Computed values

| formula | space group | method | (ρλ)_max (worst transport axis) [×10⁻¹⁶ Ω m²] |
|---|---|---|---|
| V2Pd8Ge | Immm | DFT (r2SCAN) | 41.5 |
| Pd8Sb2Se | C2/m | DFT (r2SCAN) | 36.9 |